Calculated properties

With r2SCAN+rVV10, we obtain for In2GeTe4 (R-3m) a heat of formation of -0.27 eV per atom. With r2SCAN+U, we obtain for MnF2 (Pnma) a heat of formation of -2.94 eV per atom. In experiments on MnF2 (P42/mnm), the formation enthalpy is -803 kJ/mol (298 K). With DFT (r2SCAN), we obtain for NaKS (Pnma) a volume per atom of 24.9 Å³ per atom. Calculations on SiC (Imm2) with DFT-PBE yield a crystallographic density Dx of 3.11 g/cm3 and a cohesive energy (E_coh) of 6.33 eV per atom. Experiment gives SiC (phase not stated) a density of 3211 kg/m³ and a cohesive energy of 6.34 eV per atom.